* Ni5Al3 (Cmmm, #65), +1% equibiaxial strain in (100): PET-OMat-S (machine-learned potential) average volume per atom 11.7 Å³/atom
* Mo3Ir2Cu3 (Amm2): PET-MAD-S 1.6 (machine-learned potential) lowest zone-centre optic mode frequency (negative when imaginary) 57.49 1/cm
* Sc2Se3 (Pnma, #62), +4.5% equibiaxial strain in (001): DFT-HSE06 (remark: without LO-TO splitting) highest-frequency Γ mode without LO–TO splitting 278 1/cm
* Mg2GeSiAs4 (I-4, #82): GW (G0W0@HSE06) calculated minimum direct energy gap 2.083 eV